{"compound": "rhombohedral Co4Cu3", "space_group": "R-3m, rhombohedral", "method": "EAM (force field)", "lowest optical phonon at the zone centre (negative if imaginary) [cm⁻¹]": 49.99}
{"compound": "orthorhombic Au6Cu5", "space_group": "Immm, orthorhombic", "method": "EAM (force field)", "remark": "without LO-TO splitting", "highest zone-center phonon frequency [cm-1]": 209}
{"compound": "tetragonal MgRh4ZnGa2", "space_group": "P4/mmm, tetragonal", "system": "ordered P4/mmm structure with 33% unlike-atom pairs", "method": "DFT-r2SCAN", "volume [Å³/atom]": 13.7}
{"compound": "monoclinic TiPd2Ag4", "space_group": "C2/m, monoclinic", "method": "OFR2", "density of states within about 0.2 eV of the Fermi level [states/eV per atom]": 0.468}
{"compound": "CoAu2CuSn2", "space_group": "C2/m", "method": "DFT-PBEsol", "formation energy [eV/atom]": -0.05}
{"compound": "orthorhombic NaHg", "space_group": "Cmcm, orthorhombic", "system": "pressure: 1 GPa", "method": "DFT-r2SCAN", "calculated band gap [eV]": 0.00}
{"compound": "trigonal Na2Nb2Se3Te", "space_group": "P3m1, trigonal", "method": "WC", "hole mass (harmonic mean over directions) [m_e]": 0.775}
{"compound": "tetragonal Cu2Bi2ZrO4Se2", "space_group": "I4/mmm, tetragonal", "method": "r2SCAN+D3(BJ)", "hole mass (harmonic mean over directions) [m_e]": 0.672}
{"compound": "BeSiP2", "space_group": "Amm2", "method": "DFT-r2SCAN", "density [g/cm³]": 2.462, "mean distance to the nearest neighbour [Å]": 2.181, "lattice constant a [Å]": 7.239, "lattice constant b [Å]": 7.234, "lattice constant c [Å]": 10.20, "mean distance from the P site to its 4 nearest neighbours [Å]": 2.219}
{"compound": "cubic cadmium(II) oxide (CdO)", "space_group": "Fm-3m, cubic", "method": "DFT-PBEsol", "density of states within about 0.2 eV of the Fermi level [states/eV per atom]": 0.244, "mean Fermi velocity [10⁵ m/s]": 2.312, "shear modulus (Hill average) [GPa]": 48.24, "Young's modulus (Hill average) [GPa]": 130.3, "elastic constant C11 [GPa]": 214.1, "elastic constant C12 [GPa]": 111.4}
{"compound": "Ag2CuIn3", "space_group": "P3m1", "method": "vdW-DF", "density of states within about 0.2 eV of the Fermi level [states/eV per atom]": 0.325}
{"compound": "monoclinic C18H14N2S4", "space_group": "P21/c, monoclinic", "system": "ε_biax = +1% in the (100) plane", "method": "rVV10", "remark": "doubtful", "mean electron effective mass [m_e]": 3.02}